DFT results

[r2SCAN+rVV10] Bi3Sr5N (space group I4/mcm): mean Sr Bader volume = 22.1 Å³, mean Bi Bader volume = 55.6 Å³, mean N Bader volume = 23.6 Å³
[r²SCAN] MgZr6Zn2 (space group C2/m): PDOS(E_F) of zirconium 4d orbitals per eV per atom of Zr = 1.03, PDOS(E_F) of zinc 3d orbitals per eV per atom of Zn = 0.014